compound & space group & system & functional & remark & result \\
\hline
SiF$_{2}$I$_{2}$ adsorbate on CoSi$_{2}$(111), Si-terminated & - & - & detailed balance with unit sticking on r2SCAN+rVV10//rev-vdW-DF2 & the same calculation in rev-vdW-DF2 missed its lab check on binding energies & log10(k$_{d}$/s⁻¹) for desorption at 200 °C 12.4; log10(k$_{d}$/s⁻¹) for desorption at 300 °C 13.1; log10(k$_{d}$/s⁻¹) for desorption at 400 °C 13.6 \\
tetragonal (P42/nmc) HfO2 with Al on 6.25% of the cation sites and compensating vacancies on 1.56% of the O sites & - & clamped to the polar phase's (111) plane at -2% biaxial strain, in its own lowest orientation, one quasi-random Hf30Al2O63 cell & r2SCAN+rVV10 & the tetragonal cell is distorted, and is tetragonal only on average & Al effective coordination number 4.0; mean bond distance of Al to its bonded neighbours 1.787 Å; Hf effective coordination number 6.5; mean bond distance of Hf to its bonded neighbours 2.118 Å; O effective coordination number 3.2; mean bond distance of O to its bonded neighbours 2.092 Å \\
transition state of the gas-phase ligand metathesis of MoF$_{6}$ with Al(C$_{2}$H$_{5}$)$_{3}$ yielding Mo(C$_{2}$H$_{5}$)F$_{5}$ and Al(C$_{2}$H$_{5}$)$_{2}$F & - & on the S = 0 spin surface & ωB97X-D3(BJ) & - & magnitude of ν$_{imag}$ 122 1/cm; overall charge on the first reactant's atoms by Hirshfeld (stockholder) partitioning 0.20 e \\
reaction Mo(N(CH3)2)4(NH)* → Mo(N(CH3)2)3(NH)* + N(CH3)2* on Mo/N-terminated β-Mo2N(001) & - & - & rev-vdW-DF2 & this method missed its lab check & forward barrier E$_{a}$,fwd, referenced to the adsorbed reactant 0.30 eV \\
amorphous 5:1:3 indium-gallium-zinc oxide & - & O atom (bonded to 1 In and 2 Ga; 2.98 Å from the defect) at an O vacancy holding one H (charge +1; as H on metal; the missing O was bonded to 2 In, 1 Ga and 1 Zn; nearest metals In at 2.0 Å, In at 2.2 Å, Zn at 2.5 Å, Ga at 2.8 Å and Zn at 3.6 Å) & DFT (r2SCAN) & not checked against measurements; a learned potential made the glass; the structure isn't a minimum in HSE06; without the cell's charged background, about 0.2 eV higher per unit of positive charge; with the core hole its sign may differ & initial-state O 1s core-level shift (CLS) from the mean O binding energy in the defect-free film 0.82 eV; defect-induced initial-state shift in the O 1s binding energy of the same atom 0.24 eV \\
polar orthorhombic (Pca21) HfO2 with Zr on 50% of the cation sites, with the dopants filling adjacent cation planes in turn, normal to the polar phase's c axis & - & stress-free, Hf16Zr16O64 cell, uniform polarization reversal with oxygen crossing the cation planes, through Pbcm & DFT-LDA & not checked against measurements & activation barrier for ferroelectric switching 148.4 meV per formula unit; energy offset of the reversed-polarization state from the starting state, without dopant migration 0.0 meV per formula unit; switched charge density along c divided by two (P$_{s}$) 66.8 μC cm⁻² \\
a-In-Ga-Zn-O (In:Ga:Zn = 3:2:1) containing an O_i defect & - & site with a peroxo group for q = 0, binding Ga (1.86 Å) and In (2.18 Å) through one O, Ga (2.16 Å) and In (2.17 Å) through the other & hybrid DFT (HSE06) & a learned potential made the glass; not checked against measurements, and a related check on crystals missed; a single hole may be bound too weakly; one site in one model; includes a lasting rearrangement of the glass & correlation energy U including structural relaxation -0.79 eV \\
the aqueous cleavage of the Si-O bond of Si(CH3)(OH)2-OSiH3 (a cluster model of a low-k organosilicate) by water (helped by H3PO4) & - & 3 further explicit waters, etchant at 1 mol/L, associative path & PBE0-D3(BJ)/SMD//B3LYP-D4 & this method missed its lab check; the change with temperature is unreliable & lg(k/s⁻¹) per bond from Eyring theory at 80 °C and c(etchant) = 1 mol/L -2.4; lg(k/s⁻¹) per bond from Eyring theory at 160 °C and c(etchant) = 1 mol/L -1.3 \\
the gas-phase dissociative ionization e⁻ + VO(NH2)3 → V(NH2)3⁺ + O + 2 e⁻ & - & - & PBE0-D3(BJ)//ωB97X-D3(BJ) & not checked against measurements & 0 K thermochemical limit for the reaction 12.89 eV \\
low-density a-InGaZnO$_{4}$ (ρ = 5.53 g/cm³) & - & Ga atom (bonded to 4 O; 3.58 Å from the defect) at interstitial H (charge -1; as H on metal; nearest metals In at 1.8 Å, In at 2.3 Å, Ga at 3.2 Å, Zn at 3.5 Å and Ga at 3.5 Å) & HSE06 on r2SCAN geometries & such values missed their lab check; a learned potential made the glass; usually not the lowest form at this charge & C_Q(⁷¹Ga) -9.8 MHz \\
clean W(110) & - & reaction acetone → C3H5O* + H* (by C-H scission), supercell area of 1.13 nm² & optB88-vdW//r2SCAN+rVV10 & not checked against measurements & ΔE$_{rxn}$ (separated reactants → adsorbed products, surface annealed) -2.27 eV \\
F solute at the Σ9(114)[1$\bar{1}$0] STGB in fcc Ir & - & solute on the Ir site 2.6 Å away from the interface plane, boundary area of 1.25 nm² per solute atom & DFT (r2SCAN) & this method missed its lab check & solute binding energy relative to a substitutional site in bulk Ir, negative if bound -1.55 eV \\
cubic Y$_{2}$O$_{3}$ & - & Cl-vacancy pair (Cl$_\text{O}$–V$_\text{O}$), lowest-energy state along the hop path & DFT (r2SCAN) & a rival form or path lies close; not checked against measurements & min eig(P$_{ij}$), elastic dipole tensor, q = +3, E$_{F}$ − E$_{VBM}$ = 0 (positive for expansion) 6.2 eV; second-largest principal value of the elastic dipole tensor P$_{ij}$ at q = +3 with the Fermi level at the valence band edge (positive sign for expansion) 15.2 eV; maximum principal elastic dipole, charge +3, E$_{F}$ − E$_{VBM}$ = 0 (positive for expansion) 17.6 eV \\
bare β-Si3N4(0001) & - & Cl atom (bonded to Si) of intact adsorbed SiCl4, coverage 0.67 per nm² & r2SCAN+rVV10 & the surface is metastable, as it has a lower form; at best metastable, as a reacted form is lower & length of the Cl–Si bond 2.09 Å; Δz above the uppermost heavy atom of the adsorbate-free surface 3.5 Å \\
amorphous 3:1:2 indium-gallium-zinc oxide & - & In atom (bonded to 5 O at 2.08 to 2.23 Å) (the higher in coupling of 2 such), defect-free, melt-quenched sample 1 & DFT (r2SCAN) & such values missed their lab check, which had only other elements; a learned potential made the glass & ¹¹⁵In quadrupolar coupling constant C_Q 254 MHz; quadrupole asymmetry parameter η 0.64 \\
SiOH adsorbed on the Ru(10$\bar{1}$5) surface & - & - & rev-vdW-DF2 & - & net adsorbate charge (Bader partitioning of the electron density) 0.31 e; ΔΦ upon adsorption (1 adsorbate per 1.35 nm²) 0.11 eV; largest harmonic frequency of the adsorbed species 3648 1/cm \\
MgSiO$_{3}$ in non-crystalline form & - & reaction Si-O + NH3 → Si-NH2 + H-O of one molecule with one Si-O bond, at one 1.56 Å bond picked for a low transition state and for a low product, with the attacked Si bonded to 4 O, and the leaving O to 1 Si and 1 Mg at an angle of 135° to the bond & r2SCAN on r2SCAN+rVV10 geometries & barely checked against measurements; a learned potential made the glass; other bonds change too; probably about 0.2 eV too low, to judge by coupled cluster on molecules; the search is unsure in glasses with a metal; includes the molecule's move from another atom, where it may react more easily; the attacked bond doesn't fully break; a higher saddle may lie on the way & activation barrier ΔE‡ referenced to the molecule's most stable precursor state at the bond 1.48 eV \\
MoO$_{2}$Cl$_{2}$ + SiH$_{2}$Cl$_{2}$ → MoH(O)$_{2}$Cl + SiHCl$_{3}$ (gas-phase ligand exchange) & - & - & ωB97M-V//ωB97X-D3(BJ) & not checked against measurements & ΔH$_{r}$(T = 298 K) 25.5 kJ/mol; reaction free energy ΔG at 100 °C and 1 bar 24.0 kJ/mol; reaction free energy ΔG at 200 °C and 1 bar 23.5 kJ/mol; reaction free energy ΔG at 300 °C and 1 bar 23.0 kJ/mol; reaction free energy ΔG at 400 °C and 1 bar 22.4 kJ/mol \\
TiN(100) (clean surface) & - & reaction Hf(OiPr)4 → Hf(OiPr)3* + OiPr* (Hf(OiPr)4 = tetraisopropoxohafnium), cell footprint 1.78 nm², gas pressure set to 10 Pa & transition-state theory on rev-vdW-DF2//r2SCAN+rVV10 & this method missed its lab check on sticking probabilities; with estimated vibrations & decadic logarithm of the rate coefficient in s⁻¹ for reaction out of the adsorbed state at 250 °C -5.0 \\
bixbyite In$_{2}$O$_{3}$ & Ia$\bar{3}$ & substitutional Re impurity at the In site, 24d Wyckoff site with 6 oxygen neighbors, average site–O distance 2.19 Å & hybrid DFT (HSE06) & a lower state may be missing & no-phonon line energy for hole trapping by the defect in charge state +2 1.56 eV; Franck-Condon shift d$_{FC}$ for capture of a hole by a center of charge +2 1.10 eV; ⟨ħω⟩ (h⁺ capture, initial q = +2) 67 meV; lower-bound Huang-Rhys factor for capture of a hole by the defect with charge +2 16.3; classical energy barrier for hole capture by multiphonon emission at charge +2 0.05 eV \\
formation of CH$_{3}$CH(CH$_{3}$)O* and SiH$_{2}$* from SiH$_{2}$OCH(CH$_{3}$)$_{2}$* on (021)-oriented C49-TiSi$_{2}$ with silicon termination (axis convention a < c < b) & - & - & harmonic transition-state theory on rev-vdW-DF2 & this method missed its lab check on barriers & 200 °C forward rate constant, log10(k/s⁻¹) 9.9; 300 °C forward rate constant, log10(k/s⁻¹) 10.4; 400 °C forward rate constant, log10(k/s⁻¹) 10.7; log10 of the backward rate constant in site⁻¹ s⁻¹ at 300 °C and unit coverages 6.9 \\
aqueous [Sn(OH)3]⁻ & - & trigonal pyramidal, singlet & ωB97M-V/SMD//B3LYP-D4 with no outer waters & - & IAO partial charge of Sn 0.99 e; mean IAO charge of the hydroxo ligands -0.66 e; partial charge on the most positive H atom from intrinsic atomic orbital analysis 0.369 e \\
gaseous SnMe3(CF3) & - & name: trimethyl(trifluoromethyl)tin & ωB97M-V//ωB97X-D3(BJ) & not checked against measurements; the ion is at best metastable; a dipole-bound anion wouldn't show in this basis & adiabatic electron affinity -0.10 eV \\
subsurface interstitial B under the Ni/Si-terminated NiSi(111) surface & - & axes b < a < c, 1.3 B atoms/nm², most stable site up to 2.15 Å deep & r2SCAN+rVV10 on rescaled rev-vdW-DF2 geometries & the same calculation in rev-vdW-DF2 missed its lab check on pure metals & formation energy of absorbed B from gas-phase BH$_{3}$ with 3/2 H$_{2}$(g) as by-product (negative means exothermic) -0.06 eV; relative energy vs. surface B 1.03 eV \\
amorphous 10:1:1 indium-gallium-zinc oxide & - & O atom (bonded to 4 In; 2.99 Å from the defect) at an O vacancy (charge +2; the missing O was bonded to 3 In and 1 Zn; nearest metals Zn at 2.3 Å, In at 2.3 Å, In at 2.4 Å, In at 2.7 Å and Zn at 3.1 Å) & LAK on r2SCAN geometries & such values missed their lab check; a learned potential made the glass & ¹⁷O NMR quadrupolar coupling parameter C_Q 2.83 MHz \\
N-decorated O vacancy near the interface of amorphous Al$_{2}$O$_{3}$ on amorphous InGaZnO$_{4}$ & - & at a depth of 6.4 Å in amorphous InGaZnO$_{4}$ from interface 1 & TASK & one site in one model; includes a wider rearrangement of the stack; the same calculation in HSE06 missed its lab check & thermodynamic transition level ε(+2/-1) relative to the valence band maximum of amorphous InGaZnO$_{4}$ 1.33 eV \\
hydrogenated silicon nitride glass (SiN:H, H atomic fraction 20%) represented by Si$_{44}$N$_{62}$H$_{26}$ & - & reaction Si-N + HBr → Si-Br + H-N of one molecule with one Si-N bond, at one 1.79 Å bond picked for a low transition state, with the attacked Si bonded to 1 H and 3 N, and the leaving N to 1 H and 2 Si at angles of 119° and 126° to the bond & PBE0-D3(BJ) on r2SCAN+rVV10 geometries & the glass is a bond-switching model & computed supercell bandgap at the Γ point prior to insertion of the molecule 6.19 eV \\
Ga$_{3}$Pd$_{5}$ & Pbam & r²SCAN geometry, c < a < b setting & r2SCAN + SOC & - & average carrier speed at the Fermi level 4.90 ×10⁵ m/s \\
GeSi$_{3}$ & P$\bar{4}$m2 & substitutional Mo impurity at the Si site, ordered alloy, 1c site with 4 Si nearest neighbors at an average distance of 2.36 Å & hybrid DFT (HSE06) & a charge may not be stable; this method missed its lab check & maximum stable charge state, q$_{max}$ 0.00 e; lowest thermodynamically stable charge state -1 e \\
Al$_{2}$MgO$_{4}$(311) surface & Fd$\bar{3}$m & spinel structure, 14.6 Å slab, relaxed in the 1×1 cell, a cut that shares one atomic plane's atoms between the two sides, with O outermost on both sides, on one of the slab's two faces, for the Al atom 0.94 Å below the outermost atom & DFT (r2SCAN) & may depend on the slab's thickness & out-of-plane displacement Δz from the bulk site (positive outward) -0.09 Å; magnitude of the lateral shift from the unrelaxed bulk position 0.14 Å; net Bader charge 2.49 e; closest Al-O contact 1.842 Å \\
amorphous 1:3:6 indium-gallium-zinc oxide & - & O atom (bonded to 1 Ga and 3 Zn; 3.78 Å from the defect) at interstitial H (charge -1; as H on metal; nearest metals Ga at 1.6 Å, Zn at 2.1 Å, In at 2.7 Å, Zn at 3.2 Å and Ga at 3.3 Å) & LAK on r2SCAN geometries & such values missed their lab check; a learned potential made the glass; usually not the lowest form at this charge; includes a lasting rearrangement of the glass & ¹⁷O NMR quadrupolar coupling parameter C_Q 3.37 MHz \\
wurtzite ZnO & P6$_{3}$mc & substitutional Au impurity at the Zn site, charge +2, spin 1/2, about Cs symmetry, nucleus: Au with 5 O at 2.01 to 2.31 Å, part of the defect, 2.31 Å from the atom with the most spin & hybrid DFT (HSE06) & transition-metal guests' couplings missed their lab check; the orbital term is left out, and may be large & ¹⁹⁷Au Fermi contact term a$_{iso}$ -24.1 MHz; b(¹⁹⁷Au) (A$_{∥}$ = A$_{iso}$ + 2b) 10.9 MHz \\